Calculations on a shorted capacitor of polar (Pca21) Hf0.5Zr0.5O2 (001) between Ti-ended TiN(111) electrodes (8 cation planes thick, ordered alloy, rock-salt TiN strained to fit the film, abrupt single-domain model, polarization counted from cubic fluorite, with 1/2 F added for each outermost cation at its top interface, polarized away from the top interface, at the interface that the polarization points away from) with r2SCAN+rVV10 (remark: not checked against measurements) yield a d_int (last cation plane of the film to first plane of the electrode) of 2.90 Å, an interface-plane rumpling on the electrode side of 0.19 Å, a Bader charge per unit area of the electrode half nearer the interface of 7.53 e/nm², a mean F Bader charge (outermost F sites of the film) of -0.82 e, a mean O Bader charge (outermost O sites of the film) of -1.39 e and a maximum F–cation rumpling at the film's termination (positive for F outward) of 1.56 Å.